Calculated properties

- the gas-phase protolysis SiCl3I + HI → SiCl2I2 + HCl: PBE0-D3(BJ)//ωB97X-D3(BJ) reaction enthalpy ΔH_r (298 K) 13.2 kJ mol⁻¹
- gas-phase formation of Sc(NH2)3 and HCl from Sc(NH2)2Cl and NH3 by protonolysis: ωB97M-V//ωB97X-D3(BJ) (remark: this method missed its lab check on transition metals' reaction enthalpies) reaction enthalpy ΔH_r (298 K) 121.5 kJ mol⁻¹, reaction free energy ΔG at 100 °C and 1 bar 124.4 kJ mol⁻¹, reaction free energy ΔG at 200 °C and 1 bar 124.6 kJ mol⁻¹, reaction free energy ΔG at 300 °C and 1 bar 124.6 kJ mol⁻¹, reaction free energy ΔG at 400 °C and 1 bar 124.3 kJ mol⁻¹
- the gas-phase ligand exchange SnCl2 + Si(CH3)3(N(CH3)2) → Sn(N(CH3)2)Cl + SiCl(CH3)3: r2SCAN-D4//ωB97X-D3(BJ) (remark: not checked against measurements) reaction enthalpy ΔH_r (298 K) 9.9 kJ mol⁻¹
- the gas-phase protolysis TiH2F2 + H2 → TiH3F + HF: CCSD(T)//ωB97X-D3(BJ) (remark: the same calculation in ωB97M-V missed its lab check on transition metals' reaction enthalpies) reaction enthalpy ΔH_r (298 K) 222.0 kJ mol⁻¹
- gas-phase reaction Ru(C2H5)Cp(CO)2 + Si(OH)3(Si(OH)3) → Ru(Si(OH)3)(C2H5)(CO)2 + Si(OH)3(cyclo[CHCHCHCHCH]), second reactant: a molecular model of an oxygen vacancy, which is an Si-Si bond; surface modeled: silica: ωB97M-V//ωB97X-D3(BJ) (ωB97X-V for some structures) (remark: not checked against measurements) reaction enthalpy ΔH_r (298 K) 73.4 kJ mol⁻¹, reaction free energy ΔG at 100 °C and 1 bar 69.2 kJ mol⁻¹, reaction free energy ΔG at 200 °C and 1 bar 67.8 kJ mol⁻¹, reaction free energy ΔG at 300 °C and 1 bar 66.3 kJ mol⁻¹, reaction free energy ΔG at 400 °C and 1 bar 64.7 kJ mol⁻¹
- gas-phase protolysis Nb((CH3)3CN)(N(CH3)2)3 + CH3OH → Nb((CH3)3CN)(N(CH3)2)2(CH3O) + HN(CH3)2: PW6B95-D3(BJ)//ωB97X-D3(BJ) (remark: the same calculation in ωB97M-V missed its lab check on transition metals' reaction enthalpies) reaction enthalpy ΔH_r (298 K) -56.3 kJ mol⁻¹
- gas-phase ligand exchange Pt(CH3)3Cp + Si2H6 → PtH(CH3)2Cp + CH3SiH2SiH3: ωB97M-V//ωB97X-D3(BJ) (remark: not checked against measurements) reaction enthalpy ΔH_r (298 K) -54.9 kJ mol⁻¹, reaction free energy ΔG at 100 °C and 1 bar -61.3 kJ mol⁻¹, reaction free energy ΔG at 200 °C and 1 bar -63.2 kJ mol⁻¹, reaction free energy ΔG at 300 °C and 1 bar -65.1 kJ mol⁻¹, reaction free energy ΔG at 400 °C and 1 bar -67.1 kJ mol⁻¹
- gas-phase formation of Sn(CH3O)2Cl2 and HCl from Sn(CH3O)Cl3 and CH3OH by protonolysis: CCSD(T)//ωB97X-D3(BJ) reaction enthalpy ΔH_r (298 K) 48.3 kJ mol⁻¹
- gas-phase abstraction WH2Cp2 + CF3 → WHCp2 + CHF3: r2SCAN-D4//ωB97X-D3(BJ) (remark: the same calculation in ωB97M-V missed its lab check on transition metals' reaction enthalpies; strong spin-orbit coupling is left out) reaction enthalpy ΔH_r (298 K) -119.5 kJ mol⁻¹
- the gas-phase protolysis WOF4 + H2O2 → WO(OOH)F3 + HF: ωB97M-V//ωB97X-D3(BJ) (remark: this method missed its lab check on transition metals' reaction enthalpies) reaction enthalpy ΔH_r (298 K) 12.9 kJ mol⁻¹, reaction free energy ΔG at 100 °C and 1 bar 18.6 kJ mol⁻¹, reaction free energy ΔG at 200 °C and 1 bar 19.9 kJ mol⁻¹, reaction free energy ΔG at 300 °C and 1 bar 21.0 kJ mol⁻¹, reaction free energy ΔG at 400 °C and 1 bar 21.9 kJ mol⁻¹
- exchange reaction TaHCl4(g) + SiH4(g) → TaH2Cl3(g) + SiH3Cl(g): PBE0-D3(BJ)//ωB97X-D3(BJ) (remark: not checked against measurements) reaction enthalpy ΔH_r (298 K) 59.9 kJ mol⁻¹
- the gas-phase protolysis TaH(CH3)3Cl + H2 → TaH2(CH3)3 + HCl: PW6B95-D3(BJ)//ωB97X-D3(BJ) (remark: the same calculation in ωB97M-V missed its lab check on transition metals' reaction enthalpies) reaction enthalpy ΔH_r (298 K) 170.4 kJ mol⁻¹
- gas-phase abstraction Pt(CH3)3Cp + F → Pt(CH2)(CH3)2Cp + HF: ωB97M-V//ωB97X-D3(BJ) (remark: this method missed its lab check on transition metals' reaction enthalpies) reaction enthalpy ΔH_r (298 K) -142.8 kJ mol⁻¹, reaction free energy ΔG at 100 °C and 1 bar -151.4 kJ mol⁻¹, reaction free energy ΔG at 200 °C and 1 bar -154.2 kJ mol⁻¹, reaction free energy ΔG at 300 °C and 1 bar -157.2 kJ mol⁻¹, reaction free energy ΔG at 400 °C and 1 bar -160.3 kJ mol⁻¹
- the gas-phase oxidative addition Pt(CH3)2(cod) + HBr → PtH(CH3)2(cod)Br, cod: 1,5-cyclooctadiene: PBE0-D3(BJ)//ωB97X-D3(BJ) (remark: the same calculation in ωB97M-V missed its lab check on transition metals' reaction enthalpies; the path may end in a higher isomer of the product) reaction enthalpy ΔH_r (298 K) -28.1 kJ mol⁻¹
- gas-phase formation of Ru(NH2)2Cl2 and HCl from Ru(NH2)Cl3 and NH3 by protonolysis: CCSD(T)//ωB97X-D3(BJ) (remark: the same calculation in ωB97M-V missed its lab check on transition metals' reaction enthalpies) reaction enthalpy ΔH_r (298 K) 5.1 kJ mol⁻¹
- gas-phase protolysis Mo((CH3)3CN)2Cl2 + CH3OH → Mo((CH3)3CN)2(CH3O)Cl + HCl: r2SCAN-D4//ωB97X-D3(BJ) (remark: the same calculation in ωB97M-V missed its lab check on transition metals' reaction enthalpies) reaction enthalpy ΔH_r (298 K) 29.7 kJ mol⁻¹